* SrCuO2(O2) (P-1): r2SCAN+U bulk modulus 61 GPa
* Mn3AlC (Pm-3m, No. 221): DFT (PBEsol) average linear CTE at 300 K from full quasi-harmonic PBEsol calculations 8.4 10⁻⁶/K, fraction of the positive contribution to thermal expansion canceled by modes with negative Grüneisen parameters at 300 K (PBEsol) 0.00 %
* CuGa2AsTe2 (I-4m2, No. 119): r2SCAN meta-GGA κ_L along the highest-κ direction at 300 K (r2SCAN, BTE) 15.33 W m⁻¹ K⁻¹
* HfCuSiAs (P4/nmm, No. 129): DFT (PBEsol) cell volume per atom 15.5 Å³/atom
* (010) LiMgIn surface (Cmcm, No. 63): r2SCAN meta-GGA surface energy σ 0.54 J m⁻²
* SrIrIn4 (Pmma, No. 51): r2SCAN, with independent particles film extinction coefficient at 193 nm 1.92, 193 nm refractive index (RI) of the film 0.93
* In3Se2S2 (C2/m, No. 12): r2SCAN meta-GGA cell volume per atom 24.0 Å³/atom
* CuCdGaS3 (C2221, No. 20): r2SCAN+rVV10 crystal density 4.64 g/cm³, decomposition energy ΔE_d (compound minus competing phases) 22 meV/atom, cohesion energy 3.67 eV atom⁻¹
* Sc2ZrO5 (Cmc21, No. 36): r2SCAN meta-GGA cell volume per atom 13.5 Å³/atom
* Rb2NaMnF6 (I4/mmm, No. 139): HSE06 hybrid DFT computed smallest direct band-gap energy E_g,dir 3.62 eV, computed E_gap with SO coupling 3.56 eV
* Ta3GeC (Cmcm): r2SCAN meta-GGA crystal density 14.35 g/cm³, decomposition energy ΔE_d (compound minus competing phases) -3 meV/atom, cohesion energy 7.64 eV atom⁻¹, electronic DOS g(E_F) 0.36 per eV per atom
* Ga8SbAs7 (P-42m, No. 111): r2SCAN+rVV10 cell volume per atom 23.2 Å³/atom
* Rb2Au3Pb (Pmma, No. 51): r2SCAN meta-GGA formation enthalpy -0.35 eV atom⁻¹
* Cd2SnGeP4 (I-4, No. 82): r2SCAN meta-GGA magnetic moment 0.00 μ_B/atom
* Co3Ga (P63/mmc, No. 194): r2SCAN meta-GGA largest site-resolved magnetic moment 1.77 Bohr magnetons, magnetization 1.27 T, unsigned degree of spin polarisation at E_F 73 %
* Hf4C3Sb (P63/mmc, No. 194): r2SCAN+rVV10 computed energy gap 0.00 eV